OH-terminated α-cristobalite SiO₂(101) bearing 4.9 single Si–OH groups per square nanometer, C atom (in C4H12NSi; bonded to 3 H and N; one of 2 alike) of the adsorbed product of the step O-H* + SiMe2(NMe2)2 → O-SiMe2(NMe2)* + HNMe2, adsorbed at an areal density of 0.61/nm² by HSE06 ΔSCF on r2SCAN+rVV10 geometries (remark: its lab check passed, but had no case like this; the product may have lower forms) => C 1s XPS peak position on a binding-energy scale zeroed at the adsorbate-free surface's vacuum level and calibrated with one measured line 291.28 eV